crystal	space group	system	functional	result
CFN	Imm2, orthorhombic	at 2 GPa	B1WC	calculated min. direct gap 7.554 eV
ilmenite-type ZnTiO3	R-3	+1% uniaxial strain along [0001], other dimensions held	rigid-ion Morse (force field)	ΔE vs. the undeformed cell 0.879 meV per atom; axial stress under uniaxial loading (tensile positive) 2.661 GPa